First-principles data

| Formula | Symmetry | System | Method | Remark | Result |
|---|---|---|---|---|---|
| Ga3SbBi2 | P3m1, trigonal | - | LAK | doubtful | D(E) averaged from about 0.2 eV below to about 0.2 eV above EF 0.022 states/eV per atom |
| Ag | Fm-3m | - | revPBE | - | D(E) averaged from about 0.2 eV below to about 0.2 eV above EF 0.281 states/eV per atom; average vF 13.81 10⁵ m/s |
| LaCo2C2 | I4/mmm, tetragonal | - | PBE | - | D(E) averaged from about 0.2 eV below to about 0.2 eV above EF 0.496 states/eV per atom |
| BaAu2PAs | I4mm, tetragonal | - | r2SCAN | - | D(E) averaged from about 0.2 eV below to about 0.2 eV above EF 0.169 states/eV per atom |
| Tl2AgTiF6 | Fm-3m, cubic | - | r2SCAN+rVV10 | - | D(E) averaged from about 0.2 eV below to about 0.2 eV above EF 0.691 states/eV per atom |
| HfZr2N3 | P-3m1, trigonal | - | PBE+rVV10L | - | D(E) averaged from about 0.2 eV below to about 0.2 eV above EF 0.305 states/eV per atom |
| Cu2SeCl2 | Pmmm | - | r2SCAN+D3(BJ) | - | D(E) averaged from about 0.2 eV below to about 0.2 eV above EF 0.755 states/eV per atom |
| Sn2CSi | P-4m2 | - | PBEsol | - | D(E) averaged from about 0.2 eV below to about 0.2 eV above EF 0.117 states/eV per atom |
| CdGa5P4 | R3m | - | RPBE | - | D(E) averaged from about 0.2 eV below to about 0.2 eV above EF 0.187 states/eV per atom |
| In2GaAs2Sb | P-3m1 | - | PBE | - | D(E) averaged from about 0.2 eV below to about 0.2 eV above EF 0.502 states/eV per atom; Voigt–Reuss–Hill shear modulus 18.76 GPa; VRH-averaged elastic modulus E 50.71 GPa; C11 79.94 GPa; C12 45.02 GPa; C13 46.17 GPa |
| ZnSiAsSb | R3m, rhombohedral | +1% biaxial strain in the (0001) plane, other dimensions held | PBE | - | D(E) averaged from about 0.2 eV below to about 0.2 eV above EF 0.331 states/eV per atom; average vF 4.256 10⁵ m/s; strain-induced change in total energy 1.707 meV per atom; mean in-plane stress σ∥ (positive = tensile) 1.203 GPa |
| LiInAuSn | F-43m | - | r2SCAN+SOC | - | D(E) averaged from about 0.2 eV below to about 0.2 eV above EF 0.420 states/eV per atom |
| CuGeAs | F-43m, cubic | - | r2SCAN | - | D(E) averaged from about 0.2 eV below to about 0.2 eV above EF 0.180 states/eV per atom; average vF 5.141 10⁵ m/s |
| WReO6 | P4/mmm, tetragonal | - | PBEsol | - | D(E) averaged from about 0.2 eV below to about 0.2 eV above EF 0.167 states/eV per atom |
| Ba2SbTaO6 | P4/mmm, tetragonal | at 8 GPa | PBEsol | doubtful | D(E) averaged from about 0.2 eV below to about 0.2 eV above EF 0.126 states/eV per atom |
| FeCo3 | Pmm2, orthorhombic | -3% biaxial strain in the (010) plane | r2SCAN | - | D(E) averaged from about 0.2 eV below to about 0.2 eV above EF 0.989 states/eV per atom; average vF 2.685 10⁵ m/s; DOS spin polarization near EF -75.65 %; largest local spin magnetic moment μ_spin 2.740 Bohr magnetons |
| NbMoPt6 | P-6m2 | +2% uniaxial strain along [0001], other dimensions held | rev-vdW-DF2 | - | D(E) averaged from about 0.2 eV below to about 0.2 eV above EF 0.596 states/eV per atom; strain-induced change in total energy 8.102 meV per atom; σ (uniaxial, tension positive) 8.130 GPa |
| Co2PtPd | Cmmm | +2% uniaxial strain along [001] | PBEsol | - | D(E) averaged from about 0.2 eV below to about 0.2 eV above EF 1.257 states/eV per atom; average vF 2.954 10⁵ m/s; DOS spin polarization near EF -72.62 %; largest local spin magnetic moment μ_spin 2.044 Bohr magnetons |
| TiPt3Si4 | Pm, monoclinic | -1.5% biaxial strain in the (001) plane | PBE | doubtful: the average over energy may be far from the value at the Fermi level itself, and can even change the other way | D(E) averaged from about 0.2 eV below to about 0.2 eV above EF 0.569 states/eV per atom |
| VNbCN | R3m | - | PBE | - | D(E) averaged from about 0.2 eV below to about 0.2 eV above EF 0.443 states/eV per atom; average vF 4.452 10⁵ m/s |
| TaWS4 | P-6m2, hexagonal | on the lattice of TaWSe4 | PW91 | - | D(E) averaged from about 0.2 eV below to about 0.2 eV above EF 0.416 states/eV per atom |
| B4N3As | P3m1, trigonal | - | LDA | - | D(E) averaged from about 0.2 eV below to about 0.2 eV above EF 0.196 states/eV per atom |
| HfWTi3C5 | R3m, rhombohedral | -0.5% biaxial strain in the (0001) plane | PBEsol | - | D(E) averaged from about 0.2 eV below to about 0.2 eV above EF 0.226 states/eV per atom; strain-induced change in total energy 0.972 meV per atom; mean in-plane stress σ∥ (positive = tensile) -3.035 GPa |
| Cr2AlNbS6 | R3, rhombohedral | - | LAK | - | D(E) averaged from about 0.2 eV below to about 0.2 eV above EF 0.255 states/eV per atom; DOS spin polarization near EF -99.95 %; largest local spin magnetic moment μ_spin 2.802 Bohr magnetons |